Within hybrid DFT (HSE06), a (110)-oriented SnCsS3 surface (P-1) (14.4 Å film) is found to have a mean distance to the nearest neighbour of 2.566 Å, a distance between the film's outermost nuclei of 13.65 Å and a shortest distance between two atoms of 2.087 Å.